r²SCAN+rVV10 run on polar orthorhombic Hf₀.₅Zr₀.₅O₂ (space group Pca2₁), (101) film with ε_xx = ε_yy = -3% in the film plane, one Hf₁₆Zr₁₆O₆₄ SQS supercell, homogeneous reversal via space group Pbcm, O atoms traversing the cation planes finished: anion switching displacement relative to the cations (mean) = 0.650 Å, effective charge of an anion over its travel = -2.02 e